First-principles data

Within HSE06, MgFe₂O₃ (C2/m) (remark: not the ground state; doubtful) is found to have a magnetic moment per atom of 0.00 Bohr magnetons per atom.